According to PBE, NiRh3As2 in P-4m2 has a magnetic moment of 0.00 μ_B/atom.
At the r2SCAN level, Ca4Rh7As6 in Im-3m shows a magnetic moment of 0.00 μ_B/atom.
At the PBE level, DyPtGe in Pnma (remark: 4f moments left out) shows a magnetic moment of 0.00 μ_B/atom.
According to r²SCAN+rVV10, KNbS3 in Cmcm has a magnetic moment of 0.00 μ_B/atom.
At the r²SCAN+rVV10 level, Rh3Zn5 in Pnma shows a magnetic moment of 0.00 μ_B/atom.
According to PBE, YCuAl in P-62m has a magnetic moment of 0.00 μ_B/atom.
According to r²SCAN+rVV10, Rb8Pd3Sb8 in C2/m has a magnetic moment of 0.00 μ_B/atom.
According to r2SCAN, parkerite-type Rh3Bi2Se2 has a magnetic moment of 0.00 μ_B/atom.